## Y₂FeCo₃Si₄ (P-4m2), Cu replacing Co (site 2 of 3), 1 in 12
GGA-PBEsol results
substitution energy: 1.00 eV

## Hf₂NiCu₃Ga₂(11-20) surface (P3m1), 6.2 Å film
HSEsol results
theoretical band gap: 0.00 eV

## Ga₃Al₅P₅Sb₃ (Pmm2), Si replacing Al (site 2 of 5), 1 in 10
r²SCAN results
remark: doubtful
substitution energy: 1.71 eV

## Ir5Co7 (Pmm2), neutral Ir vacancy (site 1 of 5), 48-atom cell
r²SCAN+rVV10 results
density of states within about 0.4 eV of the Fermi level: 0.899 states/eV per atom
spin polarisation near the Fermi level: -38.02 %
net spin moment of the cell: 61.09 μB
largest spin moment on one atom: 2.065 μB

## Ta4CuTe4Se4 (I-4m2), neutral Te vacancy, 26-atom cell
r²SCAN results
remark: doubtful: the average over energy may be far from the value at the Fermi level itself, and can even change the other way
density of states within about 0.4 eV of the Fermi level: 0.409 states/eV per atom

## BaPtZn₃(100) surface (I4mm), 8.8 Å film
HSEsol+SOC results
theoretical band gap: 0.00 eV

## IrBiSe(100) surface (P2₁/c), 12.7 Å film
r²SCAN results
surface energy: 0.86 J/m2

## Ga₆AlAs₄Sb₃ (Cm), neutral Ga-on-As antisite defect (site 1 of 4), 42-atom cell, from the pure elements
r²SCAN+D3(BJ) results
remark: doubtful: it includes the strain energy of another functional's geometry
formation energy: 1.98 eV

## ordered SrS₀.₂Se₀.₈(100) surface (I4/mmm), 8.7 Å film
rMS-RPBEl results
remark: doubtful: it includes the strain energy of another functional's geometry
surface energy: 0.65 J/m2

## CaCuPtO4 (Imma)
PBEsol+DMFT results
largest lasting moment of a d shell in the paramagnet: 0.927 μB
largest instantaneous moment of a d shell: 0.973 μB

## CaRh₂Si₂ (I4/mmm)
PBEsol+DMFT results
largest lasting moment of a d shell in the paramagnet: 0.033 μB
largest instantaneous moment of a d shell: 1.140 μB

## CaTeO₄ (P2/c), Sb replacing Ca, 1 in 8
r²SCAN results
lattice constant a: 5.194 Å
lattice constant b: 5.772 Å
lattice constant c: 5.308 Å
mean distance from the doped site to its 6 nearest neighbours: 2.278 Å
change in volume per atom: 0.438 %

## dittmarite-type KH₂NiPO₅
HISS results
largest spin moment on one atom: 1.787 μB

## Sc₄IrPd₃ (P4/mmm), neutral Pd-on-Sc antisite defect (next to 8 Pd and 6 Sc), 32-atom cell, from the pure elements
PET-OMAD-S (machine-learned potential) results
formation energy: 0.66 eV

## MnZnF₄ (P2₁/c)
SOGGA results
remark: not the ground state
net magnetic moment: 0.83 μB/atom

## Fr₃FeF₆(110) surface (Fm-3m), 10.1 Å film
HSE results
electron affinity: 2.05 eV